Simulation summary

* SnTlBr3 (R3c, #161), indium at the thallium position, substitution level 1/6: RS-DDH calculated widest gap near the Fermi level 2.195 eV, calculated gap between filled and empty levels 2.195 eV
* Ba3Pt7Pd2 (C2/m): DFT (PBEsol) density of states within about 0.4 eV of the Fermi level 0.530 states/eV per atom
* NiTaSi(10-10) surface (P-62m, #189), slab thickness = 21.2 Å: hybrid DFT (HSE06) work function 3.8 eV
* Ta2CuAl5 (P4/mmm), neutral Cu-on-Ta antisite (next to 8 Al and 4 Cu), 32-atom cell, from the pure elements: WC (remark: doubtful: it includes the strain energy of another functional's geometry) formation energy 0.4 eV
* NiAs-type MgTe (P63/mmc), Ti substituting for Mg, 1 in 36: DFT (PBEsol) (remark: doubtful: the moment doesn't fit the electron count, so bands are partly filled on this k-mesh) net spin moment of the cell 1.53 μB, largest spin moment on one atom 1.298 μB
* β1-Cu3Al (Fm-3m), Co substituting for Al, 1 in 8: DFT (r2SCAN) lattice constant a 5.773 Å, mean distance from the doped site to its 8 nearest neighbours 2.471 Å, change in volume per atom -0.492 %
* PdNiCo6Fe (Cm, #8): EAM (force field) transverse speed of sound in a polycrystal 2.443 km/s, elastic Debye temperature 360.7 K
* W2La2O9 (P-1, #2), barium at the tungsten position (5-fold site), substitution level 1/4: BLYP net spin moment of the cell 4 μB, largest spin moment on one atom 0.751 μB
* BiGaO3 (R-3), (11-20) surface, 10.3 Å film: optPBE-vdW electron affinity 3.4 eV
* Ga6Ir4Y, (001)-oriented slab, film thickness ~9 Å, plane indexed on the ordered lattice, Al replacing the outermost Ga atoms: hybrid DFT (HSE06) calculated band gap 0.0 eV
* VMnTlCl6(11-20) surface (P312, #149), slab thickness = 12.6 Å: DFT (PBEsol) calculated band gap 0.0 eV
* AlCuMg2(110) surface (P4mm, #99), slab thickness = 8.5 Å: hybrid DFT (HSE06) density of states within about 0.2 eV of the Fermi level 0.305 states/eV per atom